DFT results

We ran RPBE ΔSCF on r2SCAN+rVV10 geometries on a surface Rh atom (bonded to 9 Rh, and to 2 C of the adsorbate; 0.2 Å above the adsorbate-free surface's top heavy atom) beside the adsorbed product of the step Et* → CH2=CH2* + H* (earlier: Et is adsorbed alone) on adsorbate-free Rh(111) (adsorbate coverage of 1.01 per nm²) (remark: the product may have lower forms) and found that its Rh 3d5/2 core-level binding energy relative to E_F (calibrated against one experimental peak) is 307.21 eV and its XPS chemical shift of Rh 3d5/2 from the substrate component is -0.01 eV.